Simulation summary

TASK gives MoSr3O6 in R-3, No. 148 a calculated band gap E_g of 3.34 eV.

r²SCAN gives the (101) surface of Be2PbSiP4 in I-4 (remark: may be polar) a surface energy per unit area of 0.93 J m-2.

r²SCAN gives Na2CsP in Pmmn, No. 59 an a-axis lattice thermal conductivity at 300 K (r2SCAN, phonon BTE) of 1.58 W m⁻¹ K⁻¹, a κ_lat,b (300 K, BTE, r2SCAN) of 1.08 W m⁻¹ K⁻¹, a c-axis κ_lat at 300 K from first-principles Boltzmann transport (r²SCAN) of 0.70 W m⁻¹ K⁻¹, a r2SCAN BTE mean free path Λ_50 at 50% thermal conductivity accumulation at 300 K of 13.5 nm, an average LTC at 300 K excluding isotope scattering, from r2SCAN Boltzmann transport calculations of 1.12 W m⁻¹ K⁻¹ and a τ_4ph⁻¹/τ_tot⁻¹ for heat-carrying modes (r2SCAN-BTE, T = 300 K) of 13.0 %.

r²SCAN predicts that the (01-12) Al3Fe14Dy2 surface in R-3m, No. 166 has a surface energy per unit area of 1.88 J m-2.

Boltzmann equation in r2SCAN gives BiAl(BO3)2 in C2 a relative coherence contribution to the lattice thermal conductivity at 300 K (BTE, r2SCAN) of 12.00 %, a κ_ph anisotropy ratio (max/min, 300 K, r2SCAN-BTE) of 3.17, a r2SCAN BTE phonon thermal conductivity κ_ph in the direction of poorest heat conduction at 300 K of 1.23 W m⁻¹ K⁻¹, a mean fractional phonon linewidth ⟨Γ/ω⟩ at T = 300 K from r²SCAN of 5.0 % and a κ_l,avg (300 K, phonon BTE, r2SCAN) of 2.12 W m⁻¹ K⁻¹.

the bands' velocities (r2SCAN, with PBEsol's spin-orbit correction) predicts that CaHf3O in Cmcm has a ħω_p (r2SCAN, incl. any SOC correction) of 2.83 eV.

Boltzmann equation in the hybrid HSE06 predicts that Y2BeO4 in Pnma has a relative weight of the Wigner coherence term in κ_lat at 300 K (BTE with the HSE06 hybrid functional) of 12.74 %, a lattice thermal conductivity anisotropy κ_max/κ_min at 300 K (HSE06) of 1.46, a lowest principal lattice thermal conductivity κ_lat at T = 300 K with the HSE06 hybrid functional of 3.58 W m⁻¹ K⁻¹, a mode-averaged phonon linewidth normalized by frequency at 300 K with the HSE06 hybrid functional of 4.2 % and a direction-averaged lattice thermal conductivity κ_lat at 300 K from the HSE06 phonon BTE of 4.15 W m⁻¹ K⁻¹.

DD-r2SCANH with spin-orbit coupling predicts that ordered Mg0.25Cd0.75S in P-43m, No. 215 has an E_g^dir − E_g (DD-r2SCANH) of 0.00 eV.